Mo substituting for Si at the coincidence interface of tetragonal MoSi2(110) with O-terminated α-quartz SiO2(0001), one antisite atom per 1.59 nm², matched at 9:7 surface cells, rotated by 19°, SiO2 strained by 4.4% and 4% by RPBE (remark: the same calculation in r2SCAN missed its lab check; an idealized interface, with no sites tried inside the SiO2; the partner has distorted; the fracture surfaces are metastable; the conductor would break within itself first; the bare oxygen-rich face may have a lower form) -> Rice-Wang change in the work of separation per antisite atom (negative if embrittling) (antisite atom on the MoSi2 fracture surface) -0.33 eV
Al substituting for Cu at the metastable form of the coincidence interface of Al-terminated θ-CuAl2(001) with Ta-terminated WC-type TaN(0001), one antisite atom per 1.08 nm², matched at 3:15 surface cells, rotated by 15°, TaN strained by 0.1% and -3.7% by DFT-r2SCAN (remark: this method missed its lab check; an idealized interface, with no sites tried inside the TaN; the clean interface may be only metastable; the fracture surfaces are metastable; a lower, rearranged form on a fracture surface isn't counted; may depend strongly on the coverage; the host has moments that may be an artifact; the conductor would break within itself first) -> Rice-Wang change in the work of separation per antisite atom (negative if embrittling) (antisite atom on the TaN fracture surface) -0.21 eV